compound & case & method & remark & result \\
\hline
Ru(0001) (clean surface) & reaction Ru(tmm)(CO)3 → Ru(tmm)(CO)2* + CO* (Ru(tmm)(CO)3 = tricarbonyl(trimethylenemethane)ruthenium) at a full inhibitor layer of pyridine (bound by pyridine → pyridine*; 2.5 per nm²), 1.57 nm² cell & optB88-vdW//r²SCAN+rVV10 & not checked against measurements; the inhibitors move aside, over an unknown barrier & reaction energy to the adsorbed products, relative to the separated reactants -0.79 eV \\
*CH$_3$CH$_2$CH$_2$ → *CH$_3$CHCH$_2$ + *H over Mo(111) & - & RPBE//rev-vdW-DF2 & not checked against measurements & surface reaction energy ΔE, each adsorbate in its own cell -0.18 eV \\